Computed values

1. ZrNiAl5 in P4/mmm: DFT-r2SCAN wavelength at the reflectance minimum 460 nm, reflectivity at the dip wavelength 48 %
2. Y10Ge3Bi3 in P-62m, hexagonal: DFT-r2SCAN wavelength at the reflectance minimum 540 nm, reflectivity at the dip wavelength 40 %